First-principles data

Compound, Symmetry, System, Theory, Result, observed
LaMg4Pd2, "P4_2/mnm, #136", "neutral vacant Pd site, at the Pd-rich extreme", r2SCAN, formation energy 2.2 eV, -
ScTi2N2, "Immm, #71", -, r2SCAN+rVV10, net magnetic moment μ 0.0 Bohr magnetons per atom, -
HgCd7Te8, F-43m, -, r2SCAN+rVV10, E_f -0.5 eV atom⁻¹, -
monoclinic titanium tetrabromide, -, -, r2SCAN+rVV10, crystal density 3.59 g cm⁻³; E_hull (compound itself excluded from the hull) -180 meV per atom; cohesive energy (E_coh) 3.50 eV atom⁻¹, density = 3.33 g/cm³ (monoclinic); TiBr4 (Pa-3): cohesive energy = 3.13 eV per atom (heats of formation)
BiZn8Ga15Ge8N32, I-4, -, r2SCANh, net magnetic moment μ 0.0 Bohr magnetons per atom, -
Ta2W2O11, "R-3m, #166", Mo atom occupying a Ta lattice site, "r2SCAN+rVV10, against HSE06's band edges", "donor level below the CBM 1.15 eV; acceptor CTL w.r.t. VBM 3.37 eV; deepest defect transition level, from the nearer of the VBM and CBM 1.15 eV", -
Zr5CuIn3, P-62m, -, r2SCAN, particle elongation (Gibbs–Wulff construction) 1.1; flatness of the minimum-surface-energy crystal shape 1; Wulff area fraction of the main facet family 38 %; Wulff-shape surface energy Σγ_hkl A_hkl/ΣA_hkl 1.59 J m⁻²; formation energy of a 5 nm nanoparticle -0.067 eV atom⁻¹; ECS sphericity 0.96, -
Ca23ZnSn4O32, "Cmmm, #65", -, PBEsol, elastic shear modulus 66 GPa; tensile modulus 165 GPa, -
Th2(CN2)N2, "P-3m1, #164", -, r2SCAN, E_f -1.5 eV atom⁻¹, -
BaSr3Zr4O12, Pm, -, HSE06, E_f -3.4 eV atom⁻¹, -
Ag2HgSiTe4, "I-42m, #121", Cl in an interstitial position, "the study of a defect (r2SCAN, against HSE06's band edges)", "formation energy of the defect with the Fermi level at mid-gap, under growth conditions that favour it 1.58 eV; interstitial E_f at EF = Eg/2 (elemental chemical potential) -0.15 eV", -
Cd2SiCAs4, "I-4, #82", -, HSE06, "calculated smallest direct band-gap energy Eg,dir 1.13 eV", -
zircon-type NbBO4, -, -, HSE06, "calculated smallest direct band-gap energy Eg,dir 4.32 eV; calculated band gap with SOC 4.29 eV", -
Sc5Ti3N8, "R-3m, #166", -, PBEsol, V/N 10 Å3/atom, -
Hf4CN4, I4/m, (001) surface, r2SCAN, γ_surf 1.8 J m⁻², -
ordered Zr0.5Ti0.5Ni(001) surface, "Amm2, #38", spin-unpolarized, r2SCAN, γ_surf 1.7 J m⁻², -